Simulation summary

formula; space group; system; theory; result
Hf₂IrSi₂; -; (100)-oriented slab, approximately 8 Å thick, indexed in the ordered unit cell, with Ni on the outermost Ir sites; PBEsol; "mean nearest-neighbour (NN) spacing 2.478 Å; out-of-plane distance between the outermost atoms 5.774 Å; separation between a replacement atom and the closest atom in the rest of the thin film 2.217 Å"
(110) tetragonal Ca₂LaCu surface; P4mm, tetragonal; 10.2-Å-thick slab; HSE06; work function Φ 2.87 eV
Sc₃Pt₂Ga₃; -; (101̄0)-oriented slab, approximately 12 Å thick, indexed in the ordered unit cell, with Ni on the outermost Pt sites; BEEF-vdW; N(E) within ~0.2 eV of E_F 0.673 states/eV per atom
monoclinic Ba₃Au₃Ag₂; P2₁/m, monoclinic; Pd on the Ag site, 1 in every 8 substituted; r2SCAN; substitutional energy -0.48 eV
AgBrCl; -; 2D form; r2SCAN+D3(BJ)-ATM; N(E) within ~0.4 eV of E_F 0.773 states/eV per atom
(101̄1) rhombohedral Y₄SeS₂ surface; R3̄m, rhombohedral; 10.0-Å-thick slab; PBEsol; surface energy γ 1.20 J/m²
orthorhombic ordered Mg₀.₇₅Zn₀.₂₅O; Imm2, orthorhombic; Ga on the Zn site, 1 in every 4 substituted; r2SCAN; substitutional energy 1.10 eV
CrGaSe3; P-1; -; PBEsol+DMFT; "largest paramagnetic-state d-shell local moment at long times 3.241 Bohr magnetons; largest instantaneous d-electron local moment 3.440 Bohr magnetons"